Computed values

Within RPBE//rev-vdW-DF2, N2_ads → 2 N_ads on Ru(0001) (NH precoverage = 9.8 nm⁻²) (1.02 nm² cell) (remark: the layer rearranges into a higher form than its reference, and a lower one may exist; the barrier may be too high, as the path starts above the reactants' lowest state; the reactant is unbound in this method, so this means little) is found to have an energy barrier for the surface reaction from the adsorbed initial state of 2.80 eV.
*CHCCHCHCC → *CCCHCHCC + *H over Mo(111) was studied in r2SCAN+rVV10//rev-vdW-DF2 (remark: the same calculation in rev-vdW-DF2 missed its lab check), where its energy barrier for the surface reaction from the adsorbed initial state equals 0.54 eV.